Ge dangling bond backed by two Si and one Ge near the interface of SiO2 on relaxed Si0.5Ge0.5(001), 0.5 Å into the Si0.5Ge0.5 from interface 2, total charge 0, reaction: Ge• + HCl → Ge-Cl + H; HSE06 (remark: one path at one site in one model; the released atom ends up bonded, not free; not checked against measurements); EIS − E(DB⁰) − E(HCl, gas): 0.81 eV; relative energy of the final state (zero: separated neutral dangling bond and HCl gas molecule): 0.19 eV